Calculated properties

the aqueous oxidation of the Ge-Si bond of GeH(OH)2-SiH3 (a cluster model of SiGe) by ClO⁻, 3 further explicit waters, etchant at 1 mol/L, multistep oxidation; PBE0-D3(BJ)/SMD//B3LYP-D4 (remark: this method missed its lab check); free energy of the pre-reaction complex with respect to the isolated reactants at 25 °C: 16.3 kJ/mol; ΔG of TS1 for Si-O bond formation at 25 °C with respect to the separate reactants: 33.8 kJ/mol; relative Gibbs energy of the intermediate (bond unbroken, 25 °C, separated reactants = 0): 21.6 kJ/mol; Gibbs energy of the second transition state relative to the separated reactants (Ge-O forms, Ge-Si breaks and O-Cl breaks, 25 °C): 38.5 kJ/mol; Gibbs free energy change from the separated reactants to the product complex at 25 °C: -406.2 kJ/mol
Si(OH)F$_{2}$–OSiH$_{3}$ + H2O (aqueous Si–O cleavage, SiO$_{2}$ cluster model), 4 further explicit waters, in pure water, associative path; DLPNO-CCSD(T)/CBS//B3LYP-D4 plus ωB97M-V/SMD solvation (remark: this method missed its lab check); free energy of the pre-reaction complex with respect to the isolated reactants at 25 °C: 23.3 kJ/mol; ΔG of TS1 for Si-O bond formation at 25 °C with respect to the separate reactants: 39.8 kJ/mol; relative Gibbs energy of intermediate 1 (adduct, 25 °C, separated reactants = 0): 28.8 kJ/mol; relative free energy of the second transition structure (H transfer) at 25 °C, with the sum of the isolated reactants set to zero: 43.5 kJ/mol; free energy of intermediate 2 (an adduct) with respect to the isolated reactants at 25 °C: 33.9 kJ/mol; free energy of the H-transfer transition state TS3 relative to the isolated reactants at 25 °C: 57.0 kJ/mol
aqueous-phase reaction in which ClO⁻ oxidizes the Ge-Ge bond of the germanium model cluster Ge(GeH$_{3}$)$_{2}$(OH)-GeH$_{3}$, 3 further explicit waters, etchant at 1 mol/L, one-step oxidation; ωB97M-V/C-PCM//B3LYP-D4 (remark: this method missed its lab check); free energy of the pre-reaction complex with respect to the isolated reactants at 25 °C: 25.7 kJ/mol; Gibbs energy of the transition state relative to the separated reactants (2 Ge-O bonds form, Ge-Ge breaks and O-Cl breaks, 25 °C): 84.1 kJ/mol; Gibbs free energy change from the separated reactants to the product complex at 25 °C: -327.5 kJ/mol
aqueous cleavage of the Si-O bond of Si(C(CH$_{3}$)$_{3}$)(OH)$_{2}$-OSiH$_{3}$ (a cluster model of a low-k film or a silane's monolayer) by HF, 3 further explicit waters, etchant at 1 mol/L, associative path; r²SCAN-D4/SMD//B3LYP-D4 (remark: this method missed its lab check); free energy of the pre-reaction complex with respect to the isolated reactants at 25 °C: 13.6 kJ/mol; ΔG at 25 °C from the separated reactants to the first transition state (Si–F bond formation with hydrogen transfer): 71.2 kJ/mol; relative Gibbs energy of intermediate 1 (adduct, 25 °C, separated reactants = 0): 64.4 kJ/mol; free energy of intermediate 2 (an adduct) with respect to the isolated reactants at 25 °C: 58.2 kJ/mol; Gibbs free energy change from the separated reactants to the product complex at 25 °C: 3.4 kJ/mol
SiF$_{3}$–OSi(OH)$_{3}$ + H2O (aqueous Si–O cleavage, SiO$_{2}$ cluster model), 4 further explicit waters, in pure water, associative path; r²SCAN-D4/SMD//B3LYP-D4 (remark: this method missed its lab check); free energy of the pre-reaction complex with respect to the isolated reactants at 25 °C: 3.7 kJ/mol; relative Gibbs energy of intermediate 1 (adduct, 25 °C, separated reactants = 0): -1.6 kJ/mol; relative free energy of the second transition structure (H transfer) at 25 °C, with the sum of the isolated reactants set to zero: -4.3 kJ/mol; free energy of intermediate 2 (an adduct) with respect to the isolated reactants at 25 °C: -8.6 kJ/mol; free energy of the H-transfer transition state TS3 relative to the isolated reactants at 25 °C: 14.2 kJ/mol; G$_{rel}$ of the 3rd intermediate (adduct, T = 25 °C, zero at isolated reactants): 11.9 kJ/mol
aqueous-phase scission of the aluminum–oxygen bond in Al(OH)F(H$_{2}$O)-OAl(OH)$_{2}$(H$_{2}$O) (a molecular model for Al$_{2}$O$_{3}$) by H$_{3}$PO$_{4}$, 3 further explicit waters, etchant at 1 mol/L, a path on which the metal first binds the new group; ωB97M-V/C-PCM//B3LYP-D4 (remark: this method missed its lab check; includes the metal's uptake of water; the metal may hold too few waters; forms with a further bridge, which can be much lower, were left out); free energy of the pre-reaction complex with respect to the isolated reactants at 25 °C: -74.1 kJ/mol; ΔG of TS1 for Al-O bond formation at 25 °C with respect to the separate reactants: -33.9 kJ/mol; relative Gibbs energy ΔG of the intermediate (bond uncleaved, incoming non-water group bound to the metal, 25 °C, separated reactants as zero): -104.2 kJ/mol; G(TS2) − G(separated reactants) for the Al–O bond-breaking step at 25 °C: -32.8 kJ/mol; Gibbs free energy change from the separated reactants to the product complex at 25 °C: -87.4 kJ/mol
hydrolytic Si–Br bond cleavage by aqueous acid (H$_{3}$O⁺) in the Si(SiH$_{3}$)$_{3}$–Br cluster model of halogen-etched Si, 6 further explicit waters, etchant at 1 mol/L, associative path; r²SCAN-D4/SMD//B3LYP-D4 (remark: this method missed its lab check; probably too high, as the hydronium must stay beside the bond); free energy of the pre-reaction complex with respect to the isolated reactants at 25 °C: 35.7 kJ/mol; free energy of TS1 with respect to the isolated reactants at 25 °C (Si–O formation with 2 H transfers): 33.6 kJ/mol; ΔG(separated reactants → intermediate adduct) at 25 °C: 32.3 kJ/mol; relative Gibbs energy of TS2 (Si-Br cleavage and H transfer, 25 °C, separated reactants = 0): 36.9 kJ/mol; Gibbs free energy change from the separated reactants to the product complex at 25 °C: 11.7 kJ/mol
Si(NH$_{2}$)$_{2}$(OH)-OSiH$_{3}$ + H$_{2}$PO$_{4}$⁻ reaction in water (Si–O cleavage, silicon oxynitride cluster model), 3 further explicit waters, etchant at 1 mol/L, associative path; ωB97M-V/C-PCM//B3LYP-D4 (remark: this method missed its lab check); free energy of the pre-reaction complex with respect to the isolated reactants at 25 °C: 15.8 kJ/mol; ΔG at 25 °C from the separated reactants to the first transition state (Si–O bond formation with hydrogen transfer): 37.3 kJ/mol; ΔG(separated reactants → intermediate adduct) at 25 °C: -22.0 kJ/mol; relative Gibbs energy of TS2 (Si-O cleavage and H transfer, 25 °C, separated reactants = 0): 41.7 kJ/mol; Gibbs free energy change from the separated reactants to the product complex at 25 °C: 22.1 kJ/mol